Simulation summary

crystal; space group; theory; result
BaAu₂Al₃; C2/m, No. 12; r²SCAN; "field gradient Vzz (Ba) -4.90 ×10²¹ V/m²; field gradient's asymmetry (Ba) 0.59; quadrupole coupling size (Ba) 28.0 MHz; highest NQR line (Ba) 14.8 MHz"
MnRh₄ZnGa₂; P4/mmm, No. 123; r²SCAN; "states at the Fermi level per eV per atom of its element (Mn 3d) 0.33; states at the Fermi level per eV per atom of its element (Rh 4d) 0.55; states at the Fermi level per eV per atom of its element (Zn 3d) 0.012; states at the Fermi level per eV per atom of its element (Ga 4s) 0.029; states at the Fermi level per eV per atom of its element (Ga 4p) 0.13"
LaYSi₃; Cmcm, No. 63; r²SCAN; "plasma frequency 3.19 eV; rms Fermi velocity 4.70 ×10⁵ m/s; resistivity times mean free path 24.6 ×10⁻¹⁶ Ω m²; lowest plasma frequency 2.53 eV; highest plasma frequency 4.16 eV; resistivity times mean free path along best axis 15.3 ×10⁻¹⁶ Ω m²"
Ba₂BiFeSe₅; Pnma, No. 62; r2SCAN+rVV10; "mean Bader basin volume (Ba) 27.4 Å³; mean Bader basin volume (Bi) 25.2 Å³; mean Bader basin volume (Fe) 12.6 Å³; mean Bader basin volume (Se) 34.7 Å³"
ZnFeO(PO4); Cc; r2SCAN+U; "mean Bader basin volume (Zn) 10.8 Å³; mean Bader basin volume (Fe) 7.6 Å³; mean Bader basin volume (P) 2.9 Å³; mean Bader basin volume (O) 14.3 Å³"
Ag₅Zn₂Al₄; C2/m, No. 12; r²SCAN; "field gradient Vzz (Zn) -2.53 ×10²¹ V/m²; field gradient's asymmetry (Zn) 0.99; quadrupole coupling size (Zn) 7.45 MHz; highest NQR line (Zn) 1.97 MHz"
Pt₂HfO₆; P3̄1m, No. 162; r²SCAN; cohesive energy with spin-orbit coupling 5.34 eV/atom
La₃Au₃Zn₈; Immm, No. 71; r²SCAN; resistivity times mean free path along worst axis 31.3 ×10⁻¹⁶ Ω m²